First-principles data

Cd1 Pt2 Th2 [P4/mbm] by r2SCAN -> formation energy from the elements -1.10 eV per atom